Calculations on orthorhombic AgHgSF(111) surface (Pmma, no. 51) with r2SCAN yield an E_surf of 0.29 J m⁻².
With MPB, on r2SCAN with the gap of HSE06, we obtain for orthorhombic CuScSnS3 (Cmc21, no. 36) a minimum pitch between two waveguides at 1310 nm of 1013 nm.
With Boltzmann equation in r2SCAN+U, with V's mass set to 146, we obtain for tetragonal Ga2VO4 (P4122, no. 91) (temperature: 300, mass of: V, mass: 146.0) a r2SCAN+U BTE mode-averaged phonon linewidth normalized by frequency at 300 K with mass substitution on one element of 0.94 %, a κC/(κP + κC) at T = 300 K (phonon BTE, r2SCAN+U, mass substitution on one element) of 1.35 %, a four-phonon scattering fraction for heat-carrying phonons at 300 K (BTE, r2SCAN+U, one element's mass changed) of 2.3 % and a phonon MFP at 50% κL accumulation at 300 K from the r2SCAN+U BTE with the atomic mass of one element modified of 265.3 nm.
With r2SCAN, we obtain for orthorhombic Au2Cd3In (Pmc21, no. 26) a D_calc of 11.09 g/cm3, an E_hull (compound itself excluded from the hull) of 45 meV/atom, an E_coh of 2.26 eV/atom and a Fermi-level density of states of 0.27 per eV per atom.
Calculations on rock-salt ThN (Fm-3m) (wavelength: 633, thickness: 10) with r2SCAN yield a difference in reflectivity between polarization directions at a wavelength of 633 nm of 0 points.
With r2SCAN, we obtain for ZrFeAl (Cmcm) a D_calc of 5.94 g/cm3, an E_hull (compound itself excluded from the hull) of 13 meV/atom, an E_coh of 5.05 eV/atom and a Fermi-level density of states of 0.58 per eV per atom.
Calculations on K3AuTe (Cmcm) with Boltzmann equation in the hybrid HSE06 yield an average fractional linewidth Γ/ω at T = 300 K from the HSE06 phonon BTE of 7.78 %.
With r2SCAN, we obtain for rhombohedral ScInO3 (R-3, no. 148) a K0 of 183 GPa.